DFT results

At the r²SCAN+rVV10 level, BaSnO3 perovskite (P4/mmm film in (001) orientation, strained +2% along both in-plane directions) (remark: not checked against measurements) shows a fractional contribution of oxygen to the valence band edge of 0.99, a Sn weight at the conduction band minimum (CBM) of 0.71 and an O weight at the conduction band minimum (CBM) of 0.29.

According to ωB97X-D3(BJ), gaseous InMe(OSiH3)⁺ (singlet, cation of: methyl(siloxo)indium) has a d(In–C) of 2.074 angstrom, a d(In–O) of 1.868 angstrom and an angle between the In–C and In–O bonds of 176 degrees.